DFT results

According to DFT-r2SCAN, AlCa₂Pt₃ (#166) (remark: metallic, and in good metals electrons carry most of the heat) has a bulk modulus divided by modulus of rigidity of 2.20, a longitudinal sound velocity of 4.40 km s⁻¹, a speed of sound (transverse waves) of 2.34 km s⁻¹, a Debye velocity of 2.61 km s⁻¹, a Debye temperature (ΘD) of 294 K and an amorphous limit of the lattice thermal conductivity of 0.72 W/mK.
According to r2SCAN+rVV10, Cl₂Mg₂S (#164) has a splitting of the top two valence bands of 0.00 eV.
According to r2SCAN+U, Cl₂F₂FeK₂ (#12) has a Vzz(Cl) of -3.88 ×10²¹ V/m², a chlorine electric field gradient (EFG) asymmetry parameter of 0.66, a magnitude of the Cl quadrupole coupling constant of 7.67 MHz, a highest-frequency Cl NQR line of 4.10 MHz, a Vzz(F) of 5.59 ×10²¹ V/m² and a fluorine electric field gradient (EFG) asymmetry parameter of 0.13.
According to r2SCAN+rVV10, AuCuTe₂ (#122) has a PDOS(EF) of copper 3d orbitals per eV per atom of Cu of 0.32, a PDOS(EF) of gold 5d orbitals per eV per atom of Au of 0.33, a PDOS(EF) of tellurium 5s orbitals per eV per atom of Te of 0.017 and a PDOS(EF) of tellurium 5p orbitals per eV per atom of Te of 0.91.